First-principles data

Within GGA-PBEsol, monoclinic In4Ga2Al3Sb3As6 [Cm] is found to have an energy relative to the composition-weighted average of Ga2AlSbAs2 and In2AlSbAs2 in their P3m1 forms of 2.174 meV per atom.